Computed values

otherwise H-covered Si(110), reaction Ge2H6(g) → Ge2H5* + H* (dissociative adsorption) at two top atoms that face each other across a trough (bare Si and bare Si), 1.25 nm² cell | r2SCAN+rVV10 | d(Ge–Si) at the TS (bond formed): 3.43 Å | d(H–Si) at the TS (bond formed): 1.68 Å | R(Ge-H) in the transition-state geometry, bond broken: 1.71 Å | lower limit of the transition-state imaginary frequency: 60 cm-1